Calculations on diamond-cubic germanium [No. 227] with SevenNet-l3i5 (machine-learned potential) yield a longitudinal acoustic velocity (polycrystalline average) of 4.352 km/s, a polycrystalline transverse sound velocity of 2.296 km/s and a Θ<sub>D</sub> (elastic) of 265.9 K. Measurements on Ge (Fd-3m) find a longitudinal speed of sound of 5400 m/s, or 5.4 km/s (low frequency), a transverse speed of sound of 3.18 km/s (298 K, quasi-isotropic) and a Debye temperature of 360 K (approximate value).